Calculated properties

r2SCAN ΔSCF run on In-Ga-Zn oxide (amorphous, 2:1:3 metal atomic ratio), free of defects (remark: such values missed their lab check; a learned potential made the glass) finished: change in the mean binding-energy difference O 1s less In 3d (relative to crystalline In2O3, highest of 7 quenched samples) = 0.13 eV, scatter (1σ) of the change in the mean binding-energy difference O 1s less In 3d (over 7 quenched samples) = 0.07 eV, change in the mean binding-energy difference O 1s less Zn 2p (relative to crystalline ZnO, mean over 7 quenched samples) = -0.39 eV, change in the mean binding-energy difference O 1s less Zn 2p (relative to crystalline ZnO, lowest of 7 quenched samples) = -0.51 eV, change in the mean binding-energy difference O 1s less Zn 2p (relative to crystalline ZnO, highest of 7 quenched samples) = -0.31 eV, scatter (1σ) of the change in the mean binding-energy difference O 1s less Zn 2p (over 7 quenched samples) = 0.07 eV
HSE06 ΔSCF on r2SCAN geometries run on non-crystalline In-Ga oxide of metal composition In:Ga = 1:5, quenched structure 4, no defects (remark: such values missed their lab check; a learned potential made the glass) finished: change in the mean binding-energy difference O 1s less In 3d (relative to crystalline In2O3) = 0.25 eV, change in the mean binding-energy difference O 1s less Ga 2p (relative to crystalline β-Ga2O3) = -0.18 eV